crystal; symmetry; case; theory; remark; result
Si₃H₈* → SiH₃SiHSiH₃* + H* on Co/Si-terminated CoSi(100) with 1.9 EtCp/nm² preadsorbed; -; 1.56 nm² cell; harmonic transition-state theory on RPBE//rev-vdW-DF2; "it may split as it lands; the barrier may be too high, as the path starts above the reactants' lowest state"; "log10 k_fwd (s⁻¹) at 200 °C 7.6; log10 k_fwd (s⁻¹) at 300 °C 8.7; log10 k_fwd (s⁻¹) at 400 °C 9.4"
unsaturated bond on a Si atom bonded to three O atoms, close to the interface of SiO₂ on Si(110); -; 4.3 Å into the amorphous SiO2 from interface 2, total charge 0, reaction: Si-H + HF → Si-F + H2; r²SCAN + transition-state theory with a kT/h prefactor; "one path at one site in one model; not checked against measurements"; "log10 of the ZPE-corrected reverse rate constant in s⁻¹ at 125 °C -20.3; log10 of the ZPE-corrected reverse rate constant in s⁻¹ at 400 °C -6.5"
β-gallium(III) oxide; C2/m, monoclinic; zinc substituting for gallium complexed with iron substituting for gallium (ZnGa–FeGa), charge -1, spin 5/2, on the Ga site with 4 O at a mean 1.84 Å and the Ga site with 6 O at a mean 2.00 Å, about C1 symmetry, nucleus: Zn with 4 O at 1.92 to 1.96 Å, part of the defect, 3.27 Å from the atom with the most spin; HSE06 hybrid DFT; the isotropic part lacks core polarization; "⁶⁷Zn principal hyperfine coupling constant (smallest in magnitude) 0.58 MHz; middle ⁶⁷Zn A-tensor principal value (ordered by magnitude) 0.73 MHz; ⁶⁷Zn principal hyperfine coupling constant (largest in magnitude) 1.41 MHz"
(1̄11) facet of monoclinic HfO₂ hydroxylated to 2.3 terminal and 2.3 bridging OH sites per nm²; -; band of the C-F stretch of CF bonded to C and two F (one mode per cell) at the reacting site after the step OH* + CF3COOH → O2CCF3* + H2O, 1.3 nm² cell; DFT (PBEsol); the product may have lower forms; average bond length for the stretching mode 1.341 Å